Calculated properties

Compound	Space group	Theory	Result
O₁₆Rh₃RuSr₈	I-4	r2SCAN	states at the Fermi level per eV per atom of its element (Sr 4d) 0.025; states at the Fermi level per eV per atom of its element (Rh 4d) 1.26; states at the Fermi level per eV per atom of its element (Ru 4d) 0.20; states at the Fermi level per eV per atom of its element (O 2p) 0.17
Al₂Ga₃La₂	Cmcm	r2SCAN	absorption of a small sphere in water (400 to 700 nm) 13 μm²/μm³; absorption of a small sphere in water (700 to 1350 nm) 4.5 μm²/μm³
Al₄InTi₅	P4/mmm	r2SCAN	interband ε2 (3 eV) 12; interband ε2 (5 eV) 11
AlCa₄Mn₃O₁₀	Pm	HSE06	sizes of the largest moments within atomic spheres (Mn) 3.28 μB
CK₃O₈V	Cm	HSE06	calculated least direct gap 4.25 eV; calculated band gap with spin-orbit coupling 4.18 eV
diindium triselenide	R-3c	r2SCAN+rVV10	elastic constant (C11) 106 GPa; elastic constant (C12) 63.7 GPa; elastic constant (C13) 46.5 GPa; elastic constant (C33) 98.9 GPa; elastic constant (C44) 15.1 GPa; elastic constant (C14) 1.0 GPa
V2RuB2	P4/mbm	r2SCAN	states at the Fermi level per eV per atom of its element (V 3d) 1.25; states at the Fermi level per eV per atom of its element (Ru 4d) 0.75; states at the Fermi level per eV per atom of its element (B 2p) 0.075
AgMnO₈P₂	P-1	r2SCAN+U	field gradient Vzz (P) -1.08 ×10²¹ V/m²; field gradient's asymmetry (P) 0.66